{"compound": "InRh2Ti", "space_group": "P4/mmm, No. 123", "method": "DFT-r2SCAN", "interband ε2 averaged over 800–2500 nm": 21}
{"compound": "HfP2Sc", "space_group": "I41/amd, No. 141", "method": "DFT-r2SCAN", "interband ε2 averaged over 800–2500 nm": 8.7}